Calculated properties

| Formula | Space group | Case | Functional | Electron affinity [eV] |
|---|---|---|---|---|
| skutterudite iridium triphosphide (110) surface | - | top layer P, then 2 P, from the bulk band edges | HSE06 hybrid DFT | 3.92 |
| MgCdZn2S4 | I-42m | (001) surface, ending in half a plane of Zn over 2 S, from the bulk band edges | r2SCAN meta-GGA | 3.57 |
| Zn4Te3Se | P-43m | (110) surface, ending in Zn2Te2 over Zn2TeSe, from the bulk band edges | r2SCAN+rVV10 | 3.92 |
| BiTe<sub>2</sub>Br<sub>4</sub> (01-1) surface | No. 2 | top layer 2 Br, then TeBr<sub>2</sub>, from the bulk band edges | r2SCAN+rVV10 | 5.72 |